When mercury substituting for silver (Hg_Ag) in beryllium silver tin telluride BeAg2SnTe4 (I-42m, no. 121) (substituted fraction x = 1/8) is calculated with HSE06 (remark: doubtful: it includes the strain energy of another functional's geometry), the energy of substitution is 0.29 eV.
We ran LDA on magnesium substituting for zirconium (Mg_Zr) in barium zirconium oxide BaZrO3 (I4/mcm, no. 140) (substituted fraction x = 1/8) (remark: doubtful: it includes the strain energy of another functional's geometry) and found that its energy of substitution is 7.51 eV.
We ran LDA on the (100) surface of barium magnesium oxide BaMg2O3 (Immm, no. 71) (8.9 Å thick film) (remark: doubtful: it includes the strain energy of another functional's geometry) and found that its surface energy is 1.49 J/m2.
We ran PET-MAD-S 1.6 (machine-learned potential) on ZnCd4Se4S (I-4, no. 82) and found that its formation energy per atom is -0.80 eV per atom.
We ran HSE06 on the (100) surface of rubidium copper oxide RbCuO2 (C2/c, no. 15) (12.7 Å thick film) and found that its calculated minimum vertical band gap is 2.614 eV.
We ran HSE06 on Fe2Ga2S5 (P63/mmc) (remark: not the ground state) and found that its maximum spin magnetic moment on a single atom is 3.613 Bohr magnetons.
When the (100) surface of intermetallic Co2Pt2Ni3 (C2/m, no. 12) (12.0 Å thick film) is calculated with HSE12s (remark: doubtful: the run may have ended in a false, metastable or unconverged electronic or spin state), the E_vac − EF is 4.11 eV.
We ran PET-MAD-S 1.6 (machine-learned potential) on a neutral indium-on-strontium antisite (In_Sr) (next to 4 Au and 12 In) in intermetallic Sr2AuIn7 (P4mm, no. 99) (30-atom cell, μi = μi(pure element)) and found that its formation enthalpy is 2.45 eV.